Crystal; Space group; System; Method; E_form [eV per atom]
Mg2ZnN2; P-3m1; -; r2SCANh; -0.4
NbTcB; Cmcm; -; r2SCAN; -0.5
V2Sb; I4/mmm; -; r2SCAN; -0.3
CoMoAs2O6; I-42d; -; r2SCAN+U; -1.5
CaRu2P2; I4/mmm; -; r2SCAN; -1.0
IrSBr; R-3; no spin; r2SCAN+rVV10; -0.4
Cs4MnSe4; Ama2; -; r2SCAN+rVV10; -1.2
Ti8Co16Ga7C2; I4/mmm; -; r2SCAN; -0.4
V2MnBC2; Cmcm; no spin; PBE; -0.5
Zr2IBr3; Pm; -; r2SCAN+rVV10; -1.4
NaVN2; Cmce; -; r2SCAN; -0.8
Tm3Pd3AlGe2; P-62m; -; PBE; -1.0